formula  symmetry  functional  absorption energy E_abs of the lowest Eu²⁺ 4f→5d transition [eV]  photon energy of the Eu²⁺ 5d–4f luminescence [eV]
triclinic Li4Ca3Si2N6  P-1  r2SCAN+U ΔSCF, scaled to measurement  1.38  1.10